Within DFT-r2SCAN, B5N2P2As (I-4m2) is found to have a ΔHf of -0.17 eV/atom.

the (110) NbCoCuIn surface (F4̄3m) (4.3 Å slab) was studied in DFT-r2SCAN, where its average nearest-neighbour interatomic distance equals 2.531 Å, its geometric slab thickness excluding atomic radii equals 2.935 Å and its smallest interatomic separation equals 2.360 Å.

Within HISS, the (110) RaSrCdSb₂ surface (Cmc2₁) (9.4 Å slab) is found to have a calculated Eg (direct) of 1.388 eV.

Within DFT-r2SCAN, gallium on the aluminum site in Ti₃Cu₄Al₂ (P3̄m1) (site fraction 1/8) is found to have an energy of substitution of 0.18 eV.

the (101̄0) Mg₃La₃Pt₂Pd surface (P6̄2m) (6.6 Å slab) was studied in PET-MAD-S 1.6 (machine-learned potential), where its surface formation energy equals 1.09 J/m2.

Within DFT-HSE06, sulfur on the oxygen site (site 2 of 2) in LaYCu₂O₄ (P3̄m1) (site fraction 1/16) is found to have a calculated max. energy gap near EF of 3.744 eV and a calculated energy gap between occupied and unoccupied states of 3.744 eV.

Within DFT-PBEsol, Ru substituting for Rh in BiRhF6 (R-3) (1 in 4) is found to have a net spin magnetic moment per cell of 1 Bohr magnetons and a max. atomic spin moment ms of 0.695 Bohr magnetons.

Within mBEEF, a (110) film of MgNi2Ga (about 8 Å thick) (remark: doubtful) is found to have a density of states within about 0.2 eV of the Fermi energy of 0.471 states/eV per atom.

Within EV93, the (100) WSi₂C₃ surface (Imm2) (7.6 Å slab) is found to have a work function of 4.23 eV.

ordered WS₀.₅Se₁.₅ (P3m1) was studied in DFT-HSE06, where its calculated max. energy gap near EF equals 1.265 eV and its calculated energy gap between occupied and unoccupied states equals 1.265 eV.

Within DFT-PBEsol, aluminum on the platinum site in PuPt₂ (Fd3̄m) (site fraction 1/16) is found to have an energy of substitution of -0.59 eV.

the (100) LaCuCoP₂ surface (I4̄m2) (3.9 Å slab) was studied in HSEsol, where its work function equals 4.11 eV.

Cd substituting for Gd in GdTaO4 (P2/c) (1 in 4) was studied in DFT-HSE06, where its calculated max. energy gap near EF equals 4.913 eV, its calculated energy gap between occupied and unoccupied states equals 0.173 eV, its net spin magnetic moment per cell equals 20 Bohr magnetons and its max. atomic spin moment ms equals 6.842 Bohr magnetons.

Indium on the zirconium site (site 1 of 2) in ordered Hf₀.₂₅Zr₀.₅Ti₀.₂₅Se₂ (P3m1) (site fraction 1/8) was studied in optB88-vdW (remark: doubtful: it includes the strain energy of another functional's geometry), where its energy of substitution equals 3.88 eV.

Within DFT-r2SCAN, AgAu₃In (C2/c) is found to have a volume per atom of 18.2 Å³/atom.

A neutral missing oxygen atom (next to 2 Ti) in Ba₃Ti₂MnO₉ (P3̄m1) (45-atom simulation cell) was studied in PBEsol+U (remark: doubtful), where its calculated max. energy gap near EF equals 0.663 eV.

Within MACE-MPA-0+D3(BJ) (machine-learned potential), the (010) surface of KHO (P21/c) (9.8 Å film) is found to have a surface formation energy of 0.48 J/m2.

Germanium on the gallium site (next to 1 Ga and 3 Pt) in Y₃PtGa₃ (P1̄) (site fraction 1/12) was studied in PET-OMAD-S (machine-learned potential), where its energy of substitution equals -0.25 eV.

Within DFT-PBEsol, a film, in (110) orientation, of Co₄Ni (approximately 8 Å thick, {210} in cubic notation, with ruthenium replacing the outermost cobalt) is found to have a work function of 4.42 eV.

A neutral Ni-on-P antisite (9-fold site) in ScNi6P4 (P-6m2) (33-atom cell) was studied in DFT-PBEsol, where its density of states within about 0.4 eV of the Fermi energy equals 0.683 states/eV per atom, its spin polarisation in the vicinity of the Fermi level equals -5.46 %, its net spin magnetic moment per cell equals 0.270 Bohr magnetons and its max. atomic spin moment ms equals 0.194 Bohr magnetons.

Within DFT (LDA), Pd substituting for Ge in stannite Cu2CdGeSe4 (I-42m) (1 in 5) is found to have a calculated energy gap between occupied and unoccupied states of 0.000 eV.

Within DFT-PBEsol, MnPt₅P (P4/mmm) is found to have a volume per atom of 14.8 Å³/atom.

AlB₂AsPSb (Cm) was studied in DFT-r2SCAN, where its speed of sound (longitudinal, polycrystalline) equals 6.824 km s⁻¹, its transverse sound velocity vt of the polycrystalline aggregate equals 4.173 km s⁻¹ and its Debye temperature ΘD from the average sound velocity equals 528.1 K.

Within DFT-r2SCAN, Pt₂Pd₄GeSi₂ (P1) is found to have a lattice parameter a of 3.556 Å, a b-axis length of 6.474 Å and a lattice parameter c of 6.523 Å.